mBEEF run on MgScAu2, (110) film, about 9 Å thick, with Ag for the outermost Au finished: computed band gap = 0.00 eV
HSE12s run on tetragonal AlCu₃Ni₄(100) slab (I4/mmm), d_slab = 3.6 Å finished: computed band gap = 0.00 eV
WC run on tetragonal Pt₃Co(100) slab (I4/mmm), d_slab = 7.6 Å finished: computed band gap = 0.00 eV
HISS run on orthorhombic Ni₂Pd₄Ge₂Si (Amm2) finished: computed band gap = 0.00 eV
GW (G0W0 from HSE06) run on monoclinic InAlGaN₃ (Cc) finished: computed band gap = 2.87 eV
DFT (LDA) run on trigonal Pd₄Se₇S (P3m1) finished: computed band gap = 0.00 eV
N12 run on Sc3HfC2Sb2 (P3m1) finished: computed band gap = 0.00 eV
hybrid DFT (HSE06) run on monoclinic SnInCu₃Pd₄ (Cm) finished: computed band gap = 0.00 eV
BEEF-vdW run on trigonal CuNaBrI(112̄0) slab (P3m1), d_slab = 8.7 Å finished: computed band gap = 1.92 eV
DFT (PBEsol) run on tetragonal AuLaN(100) slab (P4/nmm), d_slab = 3.6 Å finished: computed band gap = 0.00 eV
hybrid DFT (HSE06) run on anticotunnite lithium sulfide(010) slab, d_slab = 5.6 Å finished: computed band gap = 4.01 eV
DFT (r2SCAN) run on cubic Hg₆BeMgS₈ (F4̄3m) finished: computed band gap = 0.78 eV